Calculated properties

Crystal	Space group	System	Theory	Remark	Result
MgCd3HgTe5(010) surface	Cm	d_slab = 9.2 Å	rMS-RPBEl	-	calculated min. direct gap 1.611 eV
Ta10Ga6C	P-31m	Ge atom occupying a Ga lattice site, 1 in every 12 substituted	r2SCAN+SOC	-	density of states within about 0.4 eV of the Fermi energy 0.398 states/eV per atom
MnCo4Ni4	-	(100) film, about 11 Å thick (on the ordered crystal's own axes), with Pd for the outermost Ni	r2SCAN	-	magnetization M 1.53 Bohr magnetons per atom
YCuAs2	C2/m	neutral native Cu interstitial, periodic cell with 32 atoms	r2SCAN	-	density of states within about 0.4 eV of the Fermi energy 0.165 states/eV per atom
BaBi5(100) surface	Immm	d_slab = 10.1 Å	r2SCAN+SOC	-	E_vac − E_F 3.48 eV
LaPdGeN	P4/nmm	-	PBEsol	without LO-TO splitting	top zone-centre optical mode 635 cm-1
WMoCr	P3m1	-	r2SCAN	-	unit-cell edge length a 4.328 angstrom; length of lattice vector c 5.313 angstrom
CoZnSb	F-43m	Pb atom occupying a Sb lattice site, 1 in every 8 substituted	PBEsol+DMFT	-	largest lasting magnetic moment of any d shell in the paramagnetic regime 0.212 μB; highest instantaneous on-site magnetic moment of the d electrons 1.338 μB